γ′-U2Mo: calculated and measured properties

Lattice constant c: calculated: DFT (r2SCAN) 9.654 Å | lab: 9.854 Å (MoSi2 type)
Lattice constant a: calculated: DFT (r2SCAN) 3.408 Å | lab: 3.427 Å (MoSi2 type); 3.43 Å (MoSi2 type)